DFT results

compound & symmetry & system & theory & remark & result \\
\hline
orthorhombic Pd₂Co₅W & Fmmm & - & LDA & - & density of states within about 0.2 eV of the Fermi level 1.301 states/eV per atom; spin polarisation near the Fermi level -47.12 %; largest spin moment on one atom 1.002 μB \\
trigonal GaZn₂Y₃ & P3̄m1 & +1.6% biaxial strain in the (0001) plane & r2SCAN+SOC & - & density of states within about 0.2 eV of the Fermi level 0.736 states/eV per atom; energy relative to the unstrained cell 5.634 meV/atom; mean in-plane stress, positive in tension 2.413 GPa \\
TiWCSi & R3m & - & PBEsol & - & density of states within about 0.2 eV of the Fermi level 0.748 states/eV per atom; mean Fermi velocity 3.901 10⁵ m/s \\
orthorhombic Cu₃Ag₃Co₂ & Amm2 & +4.5% shear strain between [010] and [001] & HSE06 & - & density of states within about 0.2 eV of the Fermi level 0.199 states/eV per atom; spin polarisation near the Fermi level 4.73 %; largest spin moment on one atom 2.241 μB \\
Nb4Mo3Ru & Pmmm & +1% biaxial strain in the (001) plane & r²SCAN & - & density of states within about 0.2 eV of the Fermi level 0.570 states/eV per atom; energy relative to the unstrained cell 3.261 meV/atom; mean in-plane stress, positive in tension 3.446 GPa \\
HfNbSe3Te & P3m1 & - & vdW-DF2 & - & density of states within about 0.2 eV of the Fermi level 0.553 states/eV per atom \\
hexagonal GaZn₃Pd₂Sc₃ & P6̄ & - & r2SCAN+SOC & doubtful & density of states within about 0.2 eV of the Fermi level 0.555 states/eV per atom \\
orthorhombic Pd₃Ti & Pmmn & - & SOGGA & doubtful: the average over energy may be far from the value at the Fermi level itself, and can even change the other way & density of states within about 0.2 eV of the Fermi level 0.485 states/eV per atom \\